r2SCAN predicts that OsMg3O6 (R-3, rhombohedral) has a total magnetic moment per atom of 0.2 Bohr magnetons per atom.
r2SCAN+U+rVV10 gives FeBaI4 (I4_122, tetragonal) a total magnetic moment per atom of 0.0 Bohr magnetons per atom.
r2SCAN+rVV10 predicts that Tl3Bi3UTe8 (R-3m) has a total magnetic moment per atom of 0.0 Bohr magnetons per atom.
r2SCAN+U predicts that Mn2YSr2O7 (P2_1/m, monoclinic) has a total magnetic moment per atom of 0.6 Bohr magnetons per atom.